Computed values

At the PBEsol level, Ba₂SrPbO [P4/mmm] shows a calculated band gap of 0.00 eV.
According to PBE, V₃C₂F [P4̄m2] (-2.4% isotropic strain within the (001) plane) has a net magnetic moment of 0.24 μB per atom.
At the WC level, a 2D slab of MoWSe₄ shows an ionization potential of 5.12 eV.
According to PBEsol, Li₂TaNbO₆ [R3̄] (-2% uniaxial strain parallel to [11̄00]) has a volume of 10.5 Å³ per atom.
At the r2SCAN level, Ag₂Cu₃InSn₂ [Pm] (pressurized to 1.5 GPa) shows a density of states within about 0.2 eV of the Fermi level of 0.322 states/eV per atom.
According to GFN1-xTB (tight binding), fluorite-type NiSi₂ (-1.2% isotropic strain within the (001) plane) (remark: without LO-TO splitting) has a highest zone-center phonon frequency of 202 cm⁻¹.
At the SevenNet-l3i5 (machine-learned potential) level, Bi2Os2O7 [Fd-3m] (+0.75% biaxial strain in the (001) plane) shows a volume of 13.1 Å³ per atom.
At the PBEsol level, Ga₂AlP₂Sb [P3m1] (at the lattice parameters of Ga₂AlAs₂Sb) shows a shear modulus (Hill average) of 36.50 GPa, a Young's modulus (Hill average) of 87.62 GPa, an elastic constant C11 of 100.4 GPa, an elastic constant C12 of 26.78 GPa, an elastic constant C13 of 17.84 GPa and an elastic constant C33 of 112.9 GPa.
At the revPBE level, SrAg₂Si₂ [I4/mmm] shows a density of states within about 0.2 eV of the Fermi level of 0.307 states/eV per atom.
According to PBE, Cs₂Zn₃N₂Te [P6/mmm] has a hole mass (harmonic mean over directions) of 0.507 m_e.
At the PBEsol level, BaZrIn6 [P4/mmm] (+2% uniaxial strain along [001], other dimensions held) shows a density of states within about 0.2 eV of the Fermi level of 0.477 states/eV per atom, an energy relative to the unstrained cell of 1.879 meV/atom and a uniaxial stress, positive in tension of 1.719 GPa.
According to PBE, HgBe₃S₃Se [P3m1] has a shear modulus (Hill average) of 33.90 GPa, a Young's modulus (Hill average) of 87.98 GPa, an elastic constant C11 of 118.1 GPa, an elastic constant C12 of 43.22 GPa and an elastic constant C13 of 39.29 GPa.
At the PET-OMat-S (machine-learned potential) level, Ru₂PtNi [Cmmm] shows a shear modulus (Hill average) of 126.6 GPa, a Young's modulus (Hill average) of 325.6 GPa, a Poisson's ratio (Hill average) of 0.286, a longitudinal speed of sound in a polycrystal of 5.513 km/s, a transverse speed of sound in a polycrystal of 3.019 km/s and an elastic Debye temperature of 419.6 K.
At the PBE level, Ti₃Nb₃Al₂C₄ [P3̄m1] (+3% isotropic strain within the (0001) plane) shows a density of states within about 0.4 eV of the Fermi level of 0.321 states/eV per atom.
According to PET-OMat-S (machine-learned potential), Mn3FePd3Ni [Imm2] (+3% uniaxial strain along [100], other dimensions held) (remark: not the ground state) has an energy relative to the unstrained cell of 6.227 meV/atom and a uniaxial stress, positive in tension of 4.605 GPa.
According to BLYP+D3(BJ), KLaSn₂O₆ [P4/mmm] (+0.5% isotropic strain within the (110) plane) has an energy relative to the unstrained cell of 0.615 meV/atom and a mean in-plane stress, positive in tension of 1.383 GPa.
At the PBEsol level, CdHgSTe [P3m1] (+2% biaxial strain in the (0001) plane) shows a volume of 30.4 Å³ per atom.
According to PET-OMAD-S (machine-learned potential), BaWO₃ [Pm3̄m] has a longitudinal speed of sound in a polycrystal of 5.750 km/s, a transverse speed of sound in a polycrystal of 2.925 km/s and an elastic Debye temperature of 414.3 K.
At the LDA level, MgHf₂O₅ [Cmcm] (-0.8% uniaxial strain parallel to [010]) shows a calculated smallest direct gap of 4.909 eV.
At the PBEsol level, Mg7ZnSe8 [Cmmm] shows a density of 4.500 g/cm³, a mean distance to the nearest neighbour of 2.692 Å, a lattice constant a of 7.679 Å, a lattice constant b of 10.85 Å, a lattice constant c of 7.684 Å and a mean distance from the Se site to its 6 nearest neighbours of 2.715 Å.
At the PBE level, CdHgTe₂ [P3m1] (-1.2% uniaxial strain parallel to [11̄00]) shows a mean transverse strain of 0.403 %.
In the lab, BiPd (Cmc21) shows a band gap of 0 eV (orthorhombic, a metal, no gap). At the PW91 level, BiPd [Cmc2₁] shows a calculated band gap of 0.00 eV.
According to PBE, BaPbSn₂O₆ [P4/mmm] (+0.5% uniaxial strain parallel to [001]) (remark: doubtful) has a hole mass (harmonic mean over directions) of 1.482 m_e.
According to GFN1-xTB (tight binding), B₂NP [R3m] (-1.6% isotropic strain within the (0001) plane) has a volume of 8.7 Å³ per atom.
According to PBE, InGa₆AlN₈ [P4̄2m] (-2.4% isotropic strain within the (001) plane) has a calculated band gap of 1.45 eV.
At the PBEsol level, monoclinic HfO₂ (remark: doubtful) shows a hole mass (harmonic mean over directions) of 2.616 m_e.
At the WC level, Mn2FePd9 [P4/mmm] (on the lattice of Mn2FeNi9) shows a net magnetic moment of 1.00 μB per atom.
At the AM05+U level, Li₃Fe₃PdO₈ [R3̄m] (+1.6% isotropic strain within the (0001) plane) shows a calculated band gap of 1.25 eV.
According to PBE+U, GdRh3Si7 [R-3c] has a largest spin moment on one atom of 6.880 μB.
As measured, CrSBr (Pmmn) has a band gap of 1.5 eV (approximate). At the rSCAN level, CrSBr [Pmmn] shows a calculated band gap of 0.64 eV.
According to PBE+U, LiCrGeO₄ [Pnma] has a lattice constant a of 10.40 Å, a lattice constant b of 5.792 Å and a lattice constant c of 4.931 Å.
At the MACE-MPA-0 (machine-learned potential) level, HgV₂S₄ [Fd3̄m] shows a shear modulus (Hill average) of 26.87 GPa, a Young's modulus (Hill average) of 71.52 GPa, an elastic constant C11 of 98.97 GPa, an elastic constant C12 of 56.31 GPa, an elastic constant C44 of 31.35 GPa and a Poisson's ratio (Hill average) of 0.331.